When Na2Li2CaP2 (space group No. 166) is calculated with vdW-DF-cx, the directional harmonic mean hole mass ⟨1/m_h*⟩⁻¹ is 0.406 m_0. When SnGe2STe2 (space group No. 156) (P = 1 GPa) is calculated with PET-OMAD-S (machine-learned potential), the volume is 25 Å³/atom. When CaMgBiCl (space group No. 166) is calculated with rVV10, the electron band mass is 0.13 m_0. We ran rVV10 on F (space group No. 176) (P = 2 GPa) (remark: without LO-TO splitting) and found that its highest Γ-point phonon frequency is 944 1/cm.